First-principles data

Task: estimate the PBEsol on rescaled r2SCAN geometries result for the Co-O pair (Co on Cu's site and interstitial O) in Cu (space group Fm-3m) (108-site supercell, 3.14 Å apart, sharing 3 host neighbours, O beside 6 Cu) (remark: not checked against measurements).
Answer: binding energy (positive if they attract) -0.098 eV

Task: estimate the RPBE on rescaled r2SCAN geometries result for the Ru_Mo–Cl_Mo defect pair in Mo (space group Im-3m) (108-site cell, d = 3.06 Å (sites 2.73 Å apart), no host neighbours in common) (remark: the same calculation in r2SCAN missed its lab check on indium's pairs in Cu and Ag).
Answer: binding energy (positive if they attract) 0.320 eV

Q: What does RPBE on rescaled r2SCAN geometries give for a pair of substitutional manganese (replacing ruthenium) and interstitial carbon atoms in Ru (space group P6<sub>3</sub>/mmc) (cell with 96 lattice sites, defect–defect distance 3.34 Å, 3 bridging host atoms, C 6-fold coordinated to Ru) (remark: not checked against measurements; the functionals find different magnetic states)?
A: The binding energy (positive if they attract) is 0.079 eV.